Relaxed structures from a DFT study of the aqueous cleavage of the Si-Si bond of SiH2-Si on an edge of a ten-atom cage cut from silicon and capped with H, as on a (100) face (a cluster model of silicon) by HF with H3O⁺; 3 further explicit waters, its parts already together

They can include metastable forms and fragments. Learned potentials proposed many of the starting structures.

The reactants' complex (1 F, 26 H, 4 O and 10 Si atoms, charge +1, singlet), relaxed in B3LYP-D4 in a continuum of water:
41
pbc="F F F"
Si 3.915 -2.116 0.104
Si 1.686 -2.451 0.761
Si 0.292 -2.28 -1.12
Si 0.509 -0.15 -2.081
Si 2.74 0.178 -2.733
Si 4.149 0.012 -0.862
Si 3.547 1.646 0.714
Si 1.318 1.325 1.377
Si 1.084 -0.809 2.327
Si -0.083 1.478 -0.499
F -4.015 2.747 0.965
O -3.705 -0.559 -1.299
O -2.981 1.244 2.474
O -4.04 1.857 -1.428
O -3.032 -1.156 1.255
H 4.314 -3.163 -0.878
H 4.813 -2.234 1.287
H 1.54 -3.805 1.373
H -1.124 -2.508 -0.716
H 0.656 -3.326 -2.116
H -0.389 -0.042 -3.269
H 2.89 1.521 -3.359
H 3.126 -0.844 -3.747
H 5.566 0.219 -1.282
H 3.704 3.003 0.12
H 4.446 1.558 1.898
H 0.932 2.363 2.377
H 1.941 -0.926 3.54
H -0.331 -1.016 2.747
H -1.493 1.279 -0.081
H 0.029 2.834 -1.106
H -2.056 1.495 2.631
H -2.993 -0.858 -1.888
H -3.855 0.76 -1.378
H -3.427 -0.812 -0.377
H -2.957 0.34 2.055
H -3.529 2.071 1.649
H -4.013 2.232 -0.491
H -3.311 2.272 -1.924
H -2.183 -1.626 1.314
H -3.68 -1.754 1.664

The products' complex (1 F, 26 H, 4 O and 10 Si atoms, charge +1, singlet), relaxed in B3LYP-D4 in a continuum of water:
41
pbc="F F F"
Si 1.861 -3.004 -1.797
Si 0.986 -2.123 0.196
Si 2.112 -0.098 0.557
Si 1.551 1.462 -1.103
Si 1.729 0.605 -3.292
Si 1.18 -1.666 -3.602
Si -1.147 -1.88 -3.806
Si -2.008 -0.773 -1.933
Si -1.344 -1.849 0.046
Si -0.517 2.42 -0.518
F -0.128 3.674 0.494
O -0.011 -1.015 4.067
O -0.928 1.399 4.02
O 0.815 3.046 3.097
O -3.091 1.387 2.618
H 1.38 -4.396 -2.018
H 3.346 -3.037 -1.701
H 1.276 -3.047 1.332
H 1.784 0.469 1.893
H 3.578 -0.359 0.512
H 2.501 2.611 -1.018
H 0.901 1.44 -4.205
H 3.155 0.788 -3.682
H 1.854 -2.121 -4.853
H -1.631 -1.237 -5.058
H -1.553 -3.311 -3.815
H -3.484 -0.585 -1.962
H -1.976 -3.198 0.05
H -1.846 -1.105 1.234
H -1.276 3.047 -1.624
H -1.388 1.556 0.305
H -0.232 2.042 3.625
H -0.534 -1.605 3.5
H -1.769 1.416 3.439
H 0.894 -1.074 3.72
H -1.393 0.586 -1.995
H -0.55 0.449 4.009
H 0.541 3.379 2.222
H 1.651 2.58 2.935
H -3.33 2.271 2.293
H -2.961 0.854 1.816

An intermediate (1 F, 26 H, 4 O and 10 Si atoms, charge +1, singlet), relaxed in B3LYP-D4 in a continuum of water:
41
pbc="F F F"
Si -1.661 -2.246 -3.367
Si -0.325 -0.34 -3.069
Si 1.781 -0.984 -2.264
Si 1.658 -2.215 -0.264
Si 0.193 -4.028 -0.578
Si -1.929 -3.35 -1.312
Si -2.787 -1.864 0.287
Si -1.178 -0.18 0.603
Si -1.273 1.022 -1.414
Si 1.046 -0.901 1.59
F 2.556 -1.224 2.436
O 2.228 2.439 0.18
O 0.427 4.175 0.53
O 1.162 2.32 4.018
O -0.76 2.974 2.561
H -1.039 -3.165 -4.363
H -2.991 -1.845 -3.909
H -0.169 0.374 -4.372
H 2.606 0.243 -2.042
H 2.498 -1.8 -3.287
H 3.015 -2.822 -0.081
H 0.062 -4.789 0.699
H 0.793 -4.961 -1.576
H -2.804 -4.546 -1.499
H -3.013 -2.631 1.549
H -4.129 -1.377 -0.153
H -1.861 0.748 1.594
H -0.468 2.277 -1.349
H -2.648 1.433 -1.828
H 1.368 0.572 1.631
H 0.25 -1.472 2.716
H 0.883 1.89 4.844
H 1.958 1.657 0.732
H 2.252 2.142 -0.752
H 1.492 3.175 0.283
H 0.768 5.061 0.745
H -0.142 4.283 -0.253
H 1.708 1.661 3.556
H -1.202 2.164 2.216
H 0.038 2.67 3.188
H -0.362 3.46 1.772

An intermediate (1 F, 26 H, 4 O and 10 Si atoms, charge +1, singlet), relaxed in B3LYP-D4 in a continuum of water:
41
pbc="F F F"
Si -1.568 -2.215 -3.39
Si -0.312 -0.257 -3.095
Si 1.784 -0.752 -2.15
Si 1.783 -2.281 -0.362
Si 0.318 -4.073 -0.765
Si -1.811 -3.256 -1.3
Si -2.486 -1.712 0.338
Si -0.976 0.088 0.51
Si -1.46 1.096 -1.56
Si 1.352 -1.534 1.82
F 2.407 -2.496 2.702
O 1.698 2.082 0.776
O 0.223 4.188 0.3
O 1.443 2.426 3.353
O -0.865 3.21 2.45
H -0.914 -3.149 -4.351
H -2.899 -1.858 -3.96
H -0.079 0.397 -4.418
H 2.441 0.514 -1.716
H 2.663 -1.351 -3.199
H 3.162 -2.865 -0.316
H 0.273 -4.939 0.449
H 0.842 -4.908 -1.885
H -2.771 -4.395 -1.412
H -2.571 -2.469 1.625
H -3.891 -1.312 0.019
H -1.81 0.944 1.467
H -0.899 2.477 -1.678
H -2.891 1.213 -1.982
H 1.806 -0.187 2.218
H 0.059 -1.924 2.422
H 1.987 3.067 3.842
H 1.06 1.312 0.639
H 1.212 2.915 0.457
H 1.765 2.189 1.784
H -0.306 4.161 -0.517
H 0.623 5.074 0.341
H 1.475 1.596 3.862
H -1.31 2.383 2.135
H -0.017 2.911 2.93
H -0.542 3.691 1.612
